First-principles data

In experiments on unstrained Mn2Sn (C7, P63/mmc), a = 4.404, c = 5.529 Å. According to GGA-PBE, Ni2In-type Mn2Sn [P63/mmc] (-1% uniaxial strain along [1-100]) has a length of lattice vector a of 4.468 Å, a unit cell dimension c of 5.475 Å, a density ρ of 7.957 g/cm^3, a mean nearest-neighbour (NN) spacing of 2.637 Å, a minimum first-shell distance around Mn of 2.586 Å and a maximum distance from Mn to its first-shell neighbors of 2.946 Å.
Experimentally, ZrO2 (P42/nmc) has a Young's modulus of 207 GPa (tetragonal, ceramic). Experimentally, ZrO2 (phase not stated) has a shear modulus of 95 GPa (ceramic, 298 K, dense, CaO-stabilised). At the SevenNet-l3i5 (machine-learned potential) level, ZrO2 [P42/nmc] shows a G_H of 42.93 GPa, a Young's modulus (Voigt–Reuss–Hill average) of 118.1 GPa, an elastic stiffness constant C11 of 329.4 GPa, an elastic stiffness constant C12 of 215.3 GPa, an elastic stiffness constant C13 of 48.95 GPa and an elastic stiffness constant C33 of 229.8 GPa.
At the AM05 level, Hf4Ta3 [Imm2] (at 3 GPa) shows a density of electronic states g(E) within roughly 0.2 eV on either side of the Fermi level of 1.287 states/eV per atom.
At the vdW-DF-C09 level, MgCdZnO3 [P21, No. 4] (+3% biaxial strain in the (001) plane) shows an electron effective mass m* of 0.20 m_0.
According to optB88-vdW, Na2PtC2 [P-3m1, No. 164] has a mean atomic volume of 18.5 Å3/atom.
According to MACE-MPA-0 (machine-learned potential), WC-type MoC (+1% uniaxial strain along [0001]) has a mean atomic volume of 10.3 Å3/atom.
According to GGA-PBEsol, zinc-blende SiGe [F-43m] (+3.6% biaxial strain in the (110) plane) has an elastic strain energy of 30.11 meV/atom and an average of the two in-plane principal stresses (tension taken as positive) of 6.047 GPa.
At the GGA-PBE level, a two-dimensional structure of BiSbS3 (+6% biaxial strain in its plane) shows an electron effective mass m* of 0.16 m_0.
According to GGA-PBE, AlIn3O6 [R3] (-2.4% biaxial strain in the (11-20) plane) has an elastic strain energy of 12.40 meV/atom and an average of the two in-plane principal stresses (tension taken as positive) of -6.851 GPa.
At the GGA-PBE level, a sheet of WMoTe4 (+1.6% biaxial strain in its plane) shows a hole conductivity effective mass (directional harmonic mean) of 0.493 m_0, an elastic strain energy of 5.847 meV/atom and a mean in-plane stress (σ_xx + σ_yy)/2 (negative in compression) of 1.556 N/m.
According to GGA-PBEsol, Cd3In [Pm-3m] has a length of lattice vector a of 4.446 Å, a density ρ of 8.540 g/cm^3 and a mean nearest-neighbour (NN) spacing of 3.144 Å.
At the MEAM (force field) level, MnFe2CoNi8 [C2/m] (+1% uniaxial strain along [100]) shows a mean atomic volume of 11.3 Å3/atom.
At the GGA-PBEsol level, TiNbO4 [I-4m2, No. 119] (at 7.5 GPa) shows a relative volume change of -7.305 %.
At the SevenNet-0 (machine-learned potential) level, beta-Sn3N4 [P63/m, No. 176] shows a lowest Γ-point phonon frequency excluding acoustic modes (imaginary reported as negative) of 54.08 1/cm.
According to GGA-PBE, MnRu6Al [P4/mmm, No. 123] has a density of electronic states g(E) within roughly 0.2 eV on either side of the Fermi level of 1.154 states/eV per atom, a near-E_F spin polarization of 7.21 % and a largest on-site spin moment of 2.127 μB.
According to GGA-PBEsol, Ni2Pt2GeSi3 [Pm] (at 7.5 GPa) has a maximum distance from Ni to its first-shell neighbors of 2.865 Å and a relative volume change of -3.674 %.
At the HSE06@PBE level, ordered Al0.625Ga0.375N [P-4, No. 81] (-1.2% biaxial strain in the (100) plane) shows a theoretical energy gap of 4.39 eV.
According to GGA-PBE, LiZn [Cmmm, No. 65] has a density of electronic states g(E) within roughly 0.4 eV on either side of the Fermi level of 0.315 states/eV per atom.
According to HSE06, GeAs2S2Te2 [Cm, No. 8] (on the lattice of GeSb2S2Te2) has a theoretical minimum direct band gap of 0.554 eV.
At the rVV10 level, a two-dimensional structure of HfSe2 shows an ionization potential (IP) of 5.66 eV.
At the GGA-PBEsol level, RbLaTiNbO6 [F-43m, No. 216] shows a ΔE_f of -2.93 eV atom⁻¹.
According to PET-OMat-S (machine-learned potential), Ti2Mo2VN5 [I4mm, No. 107] has a lowest Γ-point phonon frequency excluding acoustic modes (imaginary reported as negative) of -117.9 1/cm.
According to GGA-PBEsol, Na2PdC2 [P-3m1, No. 164] (+2.4% biaxial strain in the (0001) plane, other dimensions held) has a mean nearest-neighbour (NN) spacing of 1.978 Å, a minimum first-shell distance around C of 1.271 Å and a maximum distance from C to its first-shell neighbors of 1.271 Å.
At the MACE-MPA-0+D3(BJ) (machine-learned potential) level, Y7AlN8 [Cm, No. 8] shows a ΔE_f of -1.64 eV atom⁻¹.